Calculated properties

bare (110) face of Mo, one impact of a neutral 5 eV H atom, 0° off normal, aimed 0.1 Å from the uppermost Mo, initial line of flight 0.10 Å from top Mo and 1.47 Å from Mo at depth 2.1 Å, T_sub = 0 K
functional: r2SCAN molecular dynamics
remark: one trajectory, not a mean; leaves out the loss to the electrons, which may be larger
maximum depth d_max of H below the topmost host atom (negative above it): -1.06 angstrom
nearest approach of the impinging particle to any molybdenum atom: 1.07 angstrom
largest kinetic energy acquired by a recoiling Mo atom of the target: 0.23 eV